DFT results

rSCAN predicts that tetragonal YScNi$_2$Bi$_2$ in P-4m2 (remark: doubtful: it includes the strain energy of another functional's geometry) has an E$_{mix}$ (ref. YNiBi and ScNiBi, both F-43m) of 14.45 meV per atom.